Calculations on the Fe (1 1 1) surface (Fm3̄m) (5.9 Å film) with PBEsol yield an average nearest-neighbour interatomic distance of 2.388 Å, a film thickness t from the outermost nuclear positions of 3.884 Å and a minimum distance between any two atoms of 2.388 Å.